r2SCAN+rVV10 predicts that Ta3N5 (110) on top of Bi2GeO5 (100) has an ideal work of separation (W_sep) of 1.78 J/m^2, a shortest distance across the interface of 2.03 angstrom and an interfacial dipole shift of -0.37 eV.
r2SCAN+rVV10 with HSE06 band edges predicts that Fd-3m ZrMo2(100) on I4/mmm Sr2TiO4(001) (remark: this method failed a lab check: a barrier's change between two metals on one substrate) has a Schottky barrier height for electrons of 0.23 eV and a Schottky barrier height for holes of 3.30 eV.
r²SCAN gives an α-FeSi2/Si (111) stack, with Sb segregation an interfacial energy per unit area (γ_int) of 1.41 J/m^2.
r2SCAN+rVV10 predicts that Os (0001) in contact with Mo-terminated cubic perovskite-type SrMoO3 (001) has a separation work of 2.96 J/m^2, a work of adhesion (capped at twice the metal surface energy) of 2.96 J/m^2, a Young's contact angle of 101 degrees and an interlayer distance at the interface of 2.18 angstrom.
r2SCAN with HSE06 band edges gives an AuIn2/diamond (111) stack (remark: this method failed its lab check) a Schottky barrier height for electrons of 4.09 eV and a Schottky barrier height for holes of 1.20 eV.
r2SCAN+rVV10 with HSE06 band edges predicts that In(101) on Al2SiO5(001) (andalusite structure) has a Schottky barrier height for electrons of 3.10 eV.
r2SCAN with HSE06 band edges gives a V3Pt/Si (110) stack (remark: this method failed its lab check) a Schottky barrier height for electrons of 0.67 eV and a Schottky barrier height for holes of 0.45 eV.
r2SCAN+rVV10 predicts that Pt3Ge (101) on top of PrMg (111) has an ideal work of separation (W_sep) of 4.87 J/m^2, a shortest distance across the interface of 2.61 angstrom and a contact potential Vc of 2.89 eV.
r2SCAN+rVV10 predicts that P-3m1 Sc2C(0001) on I-42d AgGaSe2(101) has a shortest distance across the interface of 2.66 angstrom and an interfacial dipole shift of -0.43 eV.
dielectric-dependent PBE0 gives the Ga2AsP/Hf0.7Ga0.3O1.85 interface (remark: a learned potential made the glass; this method failed its lab check) a computed Eg of the dielectric of 5.968 eV.
r2SCAN+rVV10 with HSE06 band edges gives Zn2SnO4 (101) [spinel (111)] grown on hexagonal MoS2 (0001) a valence band offset (Zn2SnO4 relative to MoS2) of -0.17 eV and a conduction band offset (Zn2SnO4 relative to MoS2) of 1.20 eV.
dielectric-dependent PBE0 gives the Si/Ca0.8Si0.2O1.2 interface (remark: a learned potential made the glass; this method failed its lab check) a computed Eg of the dielectric of 5.913 eV.